HfNb3Ru2Zn2 (space group I4mm) was studied in PBEsol, where its bulk modulus B_0 equals 179 GPa.
Within PET-OMAD-S (machine-learned potential), CaLi₄N₂ (space group #141) is found to have a bulk modulus B_0 of 60 GPa.
Within HSE06, Y2SbTe (space group P4/mmm) is found to have a bulk modulus B_0 of 66 GPa.
Ba₂O₅Sb₂ (space group #14) was studied in PBEsol, where its bulk modulus B_0 equals 60 GPa.
Al₆Cu₃HfSc₂ (space group #12) was studied in PET-MAD-S 1.6 (machine-learned potential), where its bulk modulus B_0 equals 95 GPa.
Within PBEsol, AsBaGe (space group #187) is found to have a bulk modulus B_0 of 47 GPa.
La2Cu2GeSi (space group P4mm) was studied in PET-MAD-S 1.6 (machine-learned potential), where its bulk modulus B_0 equals 56 GPa.
CdInPSe (space group #160) was studied in PET-MAD-S 1.6 (machine-learned potential), where its bulk modulus B_0 equals 57 GPa.
BiCl₆Fr (space group #148) was studied in SOGGA, where its bulk modulus B_0 equals 8 GPa.
Within SevenNet-0 (machine-learned potential), Al₂CuPt (space group #8) is found to have a bulk modulus B_0 of 136 GPa.
Within rVV10, PtSe₆Sn₂ (space group #162) is found to have a bulk modulus B_0 of 35 GPa.
In2ICl (space group C2/m) was studied in MACE-MPA-0 (machine-learned potential) (remark: doubtful: it relaxed to a cell whose proportions differ from the given one's by over 8%), where its bulk modulus B_0 equals 6 GPa.